DFT (r2SCAN) predicts that BiCuO4 [Cmmm] (+0.5% (001) biaxial strain) has a lattice constant a of 6.547 Å, a lattice constant b of 6.568 Å, a lattice constant c of 3.273 Å, a density of 7.941 g/cm³, a mean distance to the nearest neighbour of 1.972 Å and a shortest distance from O to its first shell of neighbours of 1.897 Å.
MACE-MPA-0 (machine-learned potential) gives GdLuCo2Si2 [Imma] a shear modulus (Hill average) of 56.24 GPa, a Young's modulus (Hill average) of 144.1 GPa, a highest zone-centre vibration of the computed cell of 330.4 cm⁻¹, a Poisson's ratio (Hill average) of 0.281, a longitudinal speed of sound in a polycrystal of 4.775 km/s and a transverse speed of sound in a polycrystal of 2.637 km/s.